First-principles data

Within r²SCAN-L, a Co substitutional on Pt in Fe3PtNi4 (I4/mmm) (1-in-4 replacement) (remark: doubtful: it includes the strain energy of another functional's geometry) is found to have a ΔE_sub of 0.14 eV. Re at a substitutional site in Ir (I4/mmm) (1-in-36 replacement) was studied in r²SCAN+D3(BJ)-ATM+SOC, where its ΔE_sub equals -0.65 eV. Ru substituting for Fe in ScFeCo2Sb2 (Pmn21) (1 in 4) was studied in PBEsol, where its ΔE_sub equals 0.19 eV. Within vdW-DF-cx, an Au substitutional on Pt in Rb3PtH5 (P4/mbm) (1-in-4 replacement) (remark: doubtful: it includes the strain energy of another functional's geometry) is found to have a ΔE_sub of 2.35 eV. Within AM05, a Br substitutional on Te in Hf6NiTe2 (P31m) (1-in-6 replacement) (remark: doubtful: it includes the strain energy of another functional's geometry) is found to have a ΔE_sub of 1.75 eV. Cd substituting for In (next to 3 As and 1 P) in In4GaP2As3 (C2) (1 in 12) was studied in HSE06 (remark: doubtful: it includes the strain energy of another functional's geometry), where its ΔE_sub equals 1.27 eV. A P substitutional on S (site 3 of 4) in TaNb2WS8 (P-6m2) (1-in-32 replacement) was studied in r²SCAN+rVV10+SOC (remark: doubtful: the cells may differ in a second way, such as a distortion that only some of them made, so their differences needn't come from the stated change), where its ΔE_sub equals 2.17 eV. Within LDA, a Cu substitutional on Ni in CaNi2Zn3 (P6/mmm) (1-in-12 replacement) (remark: doubtful: it includes the strain energy of another functional's geometry) is found to have a ΔE_sub of 0.35 eV.